Calculated properties

With HSE06 hybrid DFT, we obtain for the complex formed by gallium at the tin position and fluorine at the oxygen position in rutile tin dioxide (P4_2/mnm) (charge +1, spin 1/2, about Cs symmetry, nucleus: Sn with 6 O at 2.05 to 2.09 Å, 4.86 Å from the atom with the most spin, mean of 2 alike) (remark: the isotropic part lacks core polarization) an isotropic ¹¹⁹Sn hyperfine coupling a of 12.2 MHz and an axial ¹¹⁹Sn hyperfine coupling b (A∥ = a + 2b) of -0.64 MHz.